SOGGA run on CaGa2S3Se (P1) finished: effective mass of electrons = 0.32 m0
SevenNet-l3i5 (machine-learned potential) run on CaMnO6Si2 (R-3), -1% [11-20] uniaxial strain finished: lowest Γ-point phonon frequency excluding acoustic modes (imaginary reported as negative) = 122.7 cm-1
PBEsol run on AlNb (Cmcm) finished: theoretical energy band gap = 0.00 eV
LDA run on AsBiMg2Rb2 (P4mm) finished: effective mass of electrons = 0.09 m0